dissociation of SiHBr2* into SiBr2* and H* on Si-terminated hexagonal MoSi2(10-11) / optB88-vdW//rev-vdW-DF2 (remark: not checked against measurements; the surface itself rearranges; a bond is so stretched that an adsorbate may be little more than its pieces) / reaction energy (each species adsorbed separately): -0.51 eV